DFT results

## CrPd12 (Im-3)
r2SCAN-L results
remark: not the ground state
electronic density of states near the Fermi level (within about 0.4 eV): 1.511 states/eV per atom
spin polarization near the Fermi level: 26.99 %
maximum site-projected spin moment: 2.788 μB

## TaRuCoAl9 (R3)
SOGGA results
electronic density of states near the Fermi level (within about 0.4 eV): 0.549 states/eV per atom
spin polarization near the Fermi level: -23.04 %
maximum site-projected spin moment: 1.069 μB

## triclinic C4N5S3 (P-1), +2% biaxial strain in the (100) plane, other dimensions held
LDA results
electronic density of states near the Fermi level (within about 0.4 eV): 0.188 states/eV per atom

## hexagonal CCrGaV (P6_3mc)
r2SCAN results
electronic density of states near the Fermi level (within about 0.4 eV): 0.699 states/eV per atom

## monoclinic Au5Cu5Sn2 (P2)
BEEF-vdW results
electronic density of states near the Fermi level (within about 0.4 eV): 0.285 states/eV per atom

## orthorhombic B4RuU (Cmmm), +1% uniaxial strain along [001]
PBEsol results
electronic density of states near the Fermi level (within about 0.4 eV): 0.934 states/eV per atom
strain energy: 1.180 meV/atom
longitudinal stress in uniaxial tension (+) or compression (−): 3.612 GPa

## monoclinic Bi2SbSc6Se3 (C2/m)
PBEsol results
electronic density of states near the Fermi level (within about 0.4 eV): 0.493 states/eV per atom

## LuSe2 (Pmmn), +3% uniaxial strain along [100], other dimensions held
PBEsol results
remark: doubtful: the cells may differ in a second way, such as a distortion that only some of them made, so their differences needn't come from the stated change
electronic density of states near the Fermi level (within about 0.4 eV): 0.071 states/eV per atom
longitudinal stress in uniaxial tension (+) or compression (−): 2.252 GPa

## rhombohedral ordered TaSe0.75S1.25 (R3m)
rev-vdW-DF2 results
electronic density of states near the Fermi level (within about 0.4 eV): 0.470 states/eV per atom

## orthorhombic MoSe8Ti2V (Pmm2)
LDA results
electronic density of states near the Fermi level (within about 0.4 eV): 0.527 states/eV per atom

## tetragonal S3W (P-42_1m)
r2SCAN results
electronic density of states near the Fermi level (within about 0.4 eV): 0.501 states/eV per atom

## BaFePdP2 (F222)
PBEsol results
electronic density of states near the Fermi level (within about 0.4 eV): 0.614 states/eV per atom
polycrystalline shear modulus in the Voigt-Reuss-Hill approximation: 40.88 GPa
polycrystalline Young's modulus (Hill): 104.2 GPa
highest Γ-point phonon frequency of the simulation cell: 372.5 1/cm
maximum site-projected spin moment: 1.758 μB
Poisson's ratio (Hill): 0.275

## trigonal Al2Fe9Ga (P-3m1)
PBEsol results
electronic density of states near the Fermi level (within about 0.4 eV): 0.714 states/eV per atom
spin polarization near the Fermi level: -18.54 %
maximum site-projected spin moment: 2.330 μB

## Ag2Sb2MnSe6 (C2/c)
r2SCAN results
electronic density of states near the Fermi level (within about 0.4 eV): 0.380 states/eV per atom
spin polarization near the Fermi level: 35.67 %
maximum site-projected spin moment: 4.141 μB
configurational energy (C2/m ordering taken as zero): 5.907 meV/atom

## monoclinic HfPtSe8Ti2 (P2/m), +1.2% shear strain between [100] and [010]
rev-vdW-DF2 results
electronic density of states near the Fermi level (within about 0.4 eV): 0.365 states/eV per atom
strain energy: 0.368 meV/atom
τ: 0.431 GPa

## trigonal S5Sn3TaTe3 (P3m1)
rev-vdW-DF2 results
electronic density of states near the Fermi level (within about 0.4 eV): 0.587 states/eV per atom

## NbAs6O12 (R-3)
r2SCAN results
electronic density of states near the Fermi level (within about 0.4 eV): 0.240 states/eV per atom

## monoclinic ReSe10Ta4 (Cm)
r2SCAN+D3(BJ) results
electronic density of states near the Fermi level (within about 0.4 eV): 0.397 states/eV per atom

## Mn2Ni3Zn (P-3m1)
BEEF-vdW results
electronic density of states near the Fermi level (within about 0.4 eV): 0.600 states/eV per atom
spin polarization near the Fermi level: -31.50 %
maximum site-projected spin moment: 3.565 μB

## tetragonal GeNi3Pd3Si5 (P4mm), -3.6% uniaxial strain along [110], other dimensions held
MGGAC results
electronic density of states near the Fermi level (within about 0.4 eV): 0.273 states/eV per atom

## orthorhombic NbV2W9 (Immm), +1.8% shear strain between [010] and [001]
r2SCAN results
electronic density of states near the Fermi level (within about 0.4 eV): 0.427 states/eV per atom
strain energy: 1.832 meV/atom
τ: 2.054 GPa

## tetragonal Cu4Pd (P4_2/m)
WC results
electronic density of states near the Fermi level (within about 0.4 eV): 0.325 states/eV per atom

## WCr2PtC (P4/mmm)
HSE06 results
electronic density of states near the Fermi level (within about 0.4 eV): 0.389 states/eV per atom
maximum site-projected spin moment: 2.356 μB

## tetragonal HfO4Ta (P4/nmm), at 15 GPa
PBEsol results
remark: doubtful: the average over energy may be far from the value at the Fermi level itself, and can even change the other way
electronic density of states near the Fermi level (within about 0.4 eV): 0.623 states/eV per atom